rev-vdW-DF2 run on (110)-oriented silicon with hydrogen surface termination outside the reaction site, band of the Si-Si stretch of SiH2 bonded to two Si (mixed with the Si-Si stretch of SiH3 bonded to Si; motion of the slab's own bonds; one mode per cell) at the reacting site after the step Si2H6(g) → Si2H5* + H* (at two bonded surface atoms (bare Si and bare Si)), simulation cell of 1.3 nm² (remark: not checked against measurements; the product may have lower forms) finished: infrared intensity I⊥ (per cell, field perpendicular to the surface plane) = 0.2 km/mol